DFT results

compound & case & functional & remark & core-level Mo 3d5/2 binding-energy shift (relative to Mo bonded to 6 C in gaseous hexacarbonylmolybdenum) [eV] \\
\hline
hydroxylated α-cristobalite SiO2(101) (single silanols, 4.9 OH/nm²) & Mo atom (in Cl4Mo; bonded to 4 Cl, and to O of the surface) of the adsorbed product of the step O-H* + MoCl5 → O-MoCl4* + HCl, areal coverage of 0.61 per square nanometer & HSE06 ΔSCF on r2SCAN+rVV10 geometries & not checked against measurements; the product may have lower forms; less sure, as electrons probably drifted into a level that the hole pulls down; about the mean of a spin-split line; functionals disagree widely; less sure for a transition metal in a compound & 4.49 \\